First-principles data

According to PET-OMAD-S (machine-learned potential), rock-salt hafnium monocarbide (under uniaxial strain of -1.5% in the [001] direction) has a strain energy of 4.367 meV atom⁻¹ and a σ_uniaxial (tensile > 0) of -7.847 GPa.
At the PBE level, ordered Sn0.5Ge0.25Si0.25 (space group P-4m2, No. 115) (+1.2% biaxial strain parallel to (001)) shows a strain energy of 1.905 meV atom⁻¹ and a ⟨σ_∥⟩ (tension positive) of 0.990 GPa.
At the PBE level, B2NAs (space group P-4m2) (+3% uniaxial strain along [110], other dimensions held) shows a strain energy of 9.775 meV atom⁻¹ and a σ_uniaxial (tensile > 0) of 10.69 GPa.
At the PET-MAD-S 1.6 (machine-learned potential) level, cassiterite (stannic oxide) (under biaxial strain of +1.5% in the (001) plane, other dimensions fixed) shows a strain energy of 6.748 meV atom⁻¹ and a ⟨σ_∥⟩ (tension positive) of 5.704 GPa.
According to MACE-MPA-0 (machine-learned potential), Lu (space group P63/mmc) (+3% biaxial strain in the (0001) plane, other dimensions held) has a strain energy of 18.28 meV atom⁻¹ and a ⟨σ_∥⟩ (tension positive) of 3.179 GPa.
According to rigid-ion Morse (force field), rock-salt quicklime (space group Fm-3m, No. 225) (under uniaxial strain of +1.5% in the [001] direction) has a strain energy of 2.267 meV atom⁻¹ and a σ_uniaxial (tensile > 0) of 3.443 GPa.
According to Stillinger-Weber (force field), zinc-blende ZnSe (space group F-43m, No. 216) (under uniaxial strain of -1% in the [001] direction) has a strain energy of 0.430 meV atom⁻¹ and a σ_uniaxial (tensile > 0) of -0.602 GPa.
According to vdW-DF-cx, NaCl-type barium sulphide (-0.8% biaxial strain parallel to (110)) has a strain energy of 1.155 meV atom⁻¹ and a ⟨σ_∥⟩ (tension positive) of -0.719 GPa.
According to PET-MAD-S 1.6 (machine-learned potential), ordered Sc0.5Al0.5N (space group P4/mmm, No. 123) (under uniaxial strain of +1.2% in the [110] direction) has a strain energy of 1.557 meV atom⁻¹ and a σ_uniaxial (tensile > 0) of 4.041 GPa.
According to rigid-ion Morse (force field), zirconium dioxide (space group P42/nmc, No. 137) (under uniaxial strain of +2% in the [110] direction) (remark: doubtful) has a strain energy of 8.511 meV atom⁻¹ and a σ_uniaxial (tensile > 0) of 12.30 GPa.
At the PBEsol level, Ni2Ga3 (space group P-3m1, No. 164) (-1% biaxial strain parallel to (0001)) (remark: doubtful) shows a strain energy of 2.471 meV atom⁻¹.
According to PET-MAD-S 1.6 (machine-learned potential), rock-salt scandium mononitride (under uniaxial strain of +0.8% in the [110] direction) has a strain energy of 0.818 meV atom⁻¹ and a σ_uniaxial (tensile > 0) of 3.010 GPa.
At the PET-OMAD-S (machine-learned potential) level, cubic boron phosphide (under uniaxial strain of -1% in the [111] direction) shows a strain energy of 1.342 meV atom⁻¹ and a σ_uniaxial (tensile > 0) of -3.676 GPa.
At the GFN1-xTB (tight binding) level, ZB gallium(III) arsenide (-1.5% biaxial strain parallel to (111)) shows a strain energy of 3.915 meV atom⁻¹ and a ⟨σ_∥⟩ (tension positive) of -1.801 GPa.
At the GFN1-xTB (tight binding) level, InAlPAs (space group P3m1) (+1.5% biaxial strain in the (0001) plane, other dimensions held) shows a strain energy of 4.798 meV atom⁻¹ and a ⟨σ_∥⟩ (tension positive) of 2.122 GPa.
According to PET-OMat-S (machine-learned potential), Na3As-type lithium phosphide (+1% biaxial strain parallel to (11-20)) has a strain energy of 0.916 meV atom⁻¹ and a ⟨σ_∥⟩ (tension positive) of 0.985 GPa.